First-principles data

According to r2SCAN+U shifted to the HSE06 gap, triclinic Ti₃MgLa₄O₁₂ in No. 2 has a direct absorption coefficient at 589 nm of 5.4 per μm.
According to r2SCAN+rVV10 shifted to the HSE06 gap, (C6H4O2)(C6I2F4) in P-1 has a direct absorption coefficient at 589 nm of 3.5 per μm.